First-principles data

crystal, symmetry, case, functional, remark, result, lab value
BaCaSbBr, R-3m, -, r²SCAN, doubtful: two programs disagree under PBEsol, hole mass (harmonic mean over directions) 1.998 m_e, -
EuPd6Bi, "Cmmm, #65", -, SevenNet-l3i5 (machine-learned potential), without LO-TO splitting, top optical phonon 146 cm⁻¹, -
MgBe3Po4, "P-43m, #215", -, BEEF-vdW, -, energy of formation -0.10 eV per atom, -
Y2Au6Al, "C2/m, #12", -, LDA, doubtful: it includes the strain energy of another functional's geometry, energy of formation -0.70 eV per atom, -
stannite Cu2CdSnS4, -, -, HSE06, -, volume 21.5 Å³ per atom, -
ZrTiMn2Co2, Imm2, -, PBEsol, -, density 7.946 g/cm³; mean distance to the nearest neighbour 2.456 Å, -
Hg2Sn2S3Te, Cm, -, PBEsol, -, energy of formation -0.27 eV per atom, -
FeIn2SnO6, "R-3, #148", ferromagnetic (10-11) planes stacked antiferromagnetically, PBEsol, -, volume 12.4 Å³ per atom, -
Ba5Se2I6, C2/m, -, HSE06, -, theoretical smallest direct gap 3.029 eV, -
Sc4In3Te, "Cmmm, #65", -, LDA, doubtful: it includes the strain energy of another functional's geometry, energy of formation -0.47 eV per atom, -
Mg2PdAl, "P4/mmm, #123", -, SevenNet-0 (machine-learned potential), -, volume 17.0 Å³ per atom, -
ZnGeP2, "R3m, #160", -, r²SCAN, -, density 4.138 g/cm³; mean distance to the nearest neighbour 2.310 Å; lattice constant a 3.851 Å; lattice constant c 18.75 Å; mean distance from the P site to its 4 nearest neighbours 2.359 Å, "ZnGeP2 (chalcopyrite, I-42d): density = 4.17 g/cm³"